First-principles data

According to MACE-MPA-0 (machine-learned potential), TiVRhPt in Pmmm has a maximum zone-centre phonon frequency ω_max of the modelled cell of 231.2 cm^-1 and a mixing energy relative to V2RhPt and Ti2RhPt in the P4/mmm structure of 9.992 meV atom⁻¹.
According to PBEsol, LaInOTe2 in #39 has a maximum zone-centre phonon frequency ω_max of the modelled cell of 458.9 cm^-1.